LAK on r²SCAN geometries gives a Zn atom (neighbours O at 2.04, 2.10, 2.14 and 2.16 Å; H at 1.70 Å; nearest metal Zn at 2.76 Å; 1.7 Å from the defect) at an O vacancy holding one H (charge 0; as H on metal; the missing O was bonded to 2 In and 1 Zn; nearest metals In at 2.0 Å, In at 2.0 Å, Zn at 3.0 Å, Zn at 3.3 Å and In at 3.7 Å) in amorphous In-Zn oxide (In:Zn = 2:1) (remark: a learned potential made the glass; it may ionize in a larger cell; this form is never the stable one in HSE06) a N_s↑ − N_s↓ in the atom's PAW sphere of 0.004 electrons, a p spin population ρ_p inside the atom's PAW sphere of 0.006 electrons and an on-site d spin population (PAW sphere) of 0.002 electrons. B2GP-PLYP-D3(BJ)//ωB97X-D3(BJ) gives gaseous SiCl(NHMe) (name: chloro(methylamido)silicon) (remark: not checked against measurements) an IE_v of 9.24 eV, an adiabatic ionization energy of 8.65 eV, an adiabatic electron affinity of 0.14 eV and a vertical detachment energy of the anion of 1.09 eV. RPBE//rev-vdW-DF2 predicts that the reaction SiH2N(C(CH3)(NCH(CH3)2))(CH(CH3)2)* → SiHN(C(CH3)(NCH(CH3)2))(CH(CH3)2)* + H* on Ni/Si-terminated NiSi(010) (axes b < a < c) has an E_a from the adsorbed reactant of 0.51 eV. r²SCAN-D4//PBE0-D3(BJ) gives the gas-phase reaction Ti(SiH3)4 → Ti(SiH3)3 + SiH3 (remark: not checked against measurements; a species has a lower, rearranged form) a reaction enthalpy for bond cleavage at 298 K of 171.3 kJ/mol. hybrid DFT (HSE06) predicts that Fe_Si in 3C-SiC (q = +1, 1 unpaired spin) (remark: from a small supercell, whose images affect the defect strongly) has an on-site spring constant k_min of iron in the most compliant direction of 18.3 eV/Å², an intermediate principal on-site spring constant k_mid of iron of 18.3 eV/Å² and a Fe self-force constant along the stiffest principal axis of 22.8 eV/Å². r²SCAN+rVV10 predicts that the reaction O-H* + SnCl4 → O-SnCl3* + HCl on methylated amorphous SiO2 (a model of SiOCH), with 2.8 Si-CH3 and 1.4 OH per nm² (1.45 nm² cell) (remark: one patch of a glass that a learned potential made; the slab may have a lower form) has a H–Cl separation at the saddle point for the bond that forms of 1.47 Å, a Sn–O separation at the saddle point for the bond that forms of 2.02 Å, a d_TS(O–H) of the bond cleaved in the reaction of 1.31 Å, a d_TS(Sn–Cl) of the bond cleaved in the reaction of 2.83 Å, a TS imaginary frequency (lower bound) of 418 1/cm and a zero-point energy correction to the transition-state energy relative to the separated reactants of -0.11 eV. DFT (r2SCAN) gives Mn on Ga's site in β-Ga2O3 (C2/m) (on the 4i site with 6 O neighbours at a mean 2.00 Å) an unpaired electron count at charge +1 of 3, an unpaired electron count at charge 0 of 4, an unpaired electron count at charge -1 of 5, a m_loc(Mn), q = +1, PAW-sphere projection of 2.86 μ_B, a m_loc(Mn), q = 0, PAW-sphere projection of 3.70 μ_B and a m_loc(Mn), q = -1, PAW-sphere projection of 4.50 μ_B. LAK on r²SCAN geometries predicts that a Zn atom (neighbours O at 1.84, 1.90 and 1.93 Å; H at 1.74 Å; nearest metal Ga at 2.91 Å; 1.74 Å from the defect) at interstitial H (charge 0; as H on metal; nearest metals Zn at 1.7 Å, In at 2.6 Å, In at 2.8 Å, In at 3.0 Å and Ga at 3.2 Å) in low-density a-InGaZnO4 (ρ = 4.75 g/cm³) (remark: a learned potential made the glass; the structure isn't a minimum in HSE06; the isotropic part lacks core polarization; this form is never the stable one in HSE06) has an isotropic ⁶⁷Zn hyperfine coupling constant of -65.0 MHz, a principal value of A(⁶⁷Zn) with the smallest magnitude of -38.2 MHz, a zinc-67 principal hyperfine parameter A of intermediate magnitude of -73.8 MHz and a ⁶⁷Zn hyperfine principal value (largest in magnitude) of -83.0 MHz. ωB97M-V//ωB97X-D3(BJ) gives the gas-phase dissociation WCpH⁻ → WH⁻ + Cp (remark: not checked against measurements) a dissociation energy (T = 0 K) of 3.92 eV. HSE06 on r²SCAN+rVV10 geometries predicts that rock salt AlN with Y on 16.7% of the cation sites (stress-free, one quasi-random Al40Y8N48 cell) (remark: not checked against measurements) has an E_VBM − E_VBM(wurtzite), aligned at the anions of 0.62 eV and a CBM relative to wurtzite CBM (aligned at the anions) of -0.11 eV. optB88-vdW//rev-vdW-DF2 predicts that the bond-breaking step H2O* → OH* + H* on oxygen-precovered iridium (111), 9.7 O nm⁻² (supercell area of 1.03 nm²) (remark: not checked against measurements; the layer rearranges into a higher form than its reference, and a lower one may exist; the search may have missed a lower arrangement of the layer) has an energy change of the surface reaction, each species adsorbed on its own of 1.01 eV. r²SCAN on HSE06 geometries gives V_Si in zinc-blende SiGe (F-43m, no. 216) (an ordered alloy, charge -3, spin 1/2, about C2v symmetry, nucleus: Si with 4 Ge at 2.40 to 2.43 Å, 2.43 Å from the atom with the most spin, mean of 4 alike) a N↑ − N↓ in the atom's Voronoi cell of 0.019 electrons. r²SCAN+rVV10 predicts that the reaction Zr-O + H2O → Zr-OH + H-O of one molecule with one Zr-O bond in ZrSiO4 glass (one representative bond of length 2.23 Å between the attacked Zr (bound to 7 O) and the departing O (bound to 4 Zr, at 97°, 109° and 140° to the bond)) (remark: barely checked against measurements; a learned potential made the glass; other bonds change too; probably about 0.2 eV too low, to judge by coupled cluster on molecules; the search is unsure in glasses with a metal; includes the molecule's move from another atom, where it may react more easily; the attacked bond doesn't fully break) has an E_a (from the molecule's lowest state next to the bond) of 1.76 eV. HSE06 ΔSCF predicts that a Si atom (bonded to 4 O at 1.56 to 1.72 Å; 1.5 Å into the amorphous SiO2 from the SiO2/Al2O3 interface nearest the channel's lower face) in a stack of Al2O3/SiO2 on a (001)-oriented silicon substrate (remark: atoms' shifts narrowly missed their lab check; one small model of the interface; the frozen core made Si's shifts 12% too large in test molecules; includes this model's interface dipole) has a ΔBE(Si 2p) vs. the mean in the Si interior of 3.74 eV. PBEsol on rescaled r²SCAN geometries gives the substitutional Mo-Cl pair (both on Cu sites) in Cu (Fm-3m, no. 225) (supercell of 108 sites, pair distance 2.44 Å, ideal sites 2.53 Å apart, 4 shared host neighbours) (remark: the same calculation in r2SCAN missed its lab check on indium's pairs in Cu and Ag) an E_bind (> 0 attractive, < 0 repulsive) of 0.114 eV. r²SCAN ΔSCF gives Si_Ge-P_Ge in alpha-Ge (at the measured lattice, charge +1, atom: Ge with 1 P at 2.43 Å and 3 Ge at 2.46 to 2.47 Å, 2.4 Å from the defect) (remark: such values missed their lab check; one k-point can split like atoms by about 0.3 eV) a Ge 2p core-level binding energy shift from the defect-free crystal of 0.61 eV, an initial-state component of the germanium 2p XPS chemical shift, referenced to the defect-free host of 0.57 eV and a screening contribution to the Ge 2p binding-energy shift with respect to the pristine crystal of 0.04 eV.